Calculated properties

Formula  Space group  System  Functional  Remark  Result
CsRb3Gd4S8  No. 166  -  HSE12  -  CBM effective mass 0.51 mₑ
TiSi3VC5  No. 156  -  LAK  -  computed energy gap 0.00 eV
MgLa2HfO6  No. 146  -  SevenNet-l3i5 (machine-learned potential)  -  V/N 13.4 A^3/atom
CuAgSb2O4  No. 31  -  MACE-MPA-0 (machine-learned potential)  doubtful: it relaxed to a cell whose proportions differ from the given one's by over 8%  compression modulus 50 GPa
Pb2Zn2SeTe3  No. 115  -  r2SCAN  doubtful: the gap is so narrow that the bands may be inverted  CBM effective mass 0.88 mₑ
CBr4N2S3  No. 33  at 1 gigapascals  HISS  doubtful  direction-averaged hole mass m_h (harmonic mean) 2.189 mₑ
FeRh2Ga  No. 123  -  PBEsol  -  stiffness matrix element C12 199.9 GPa; stiffness matrix element C13 195.0 GPa; stiffness matrix element C33 290.2 GPa; stiffness matrix element C44 116.9 GPa; largest atomic spin magnetic moment 3.123 Bohr magnetons; magnetocrystalline anisotropy energy (MAE, easy axis positive) 0.014 meV/atom
SbScO3  No. 160  -  HSE06  -  computed energy gap 4.70 eV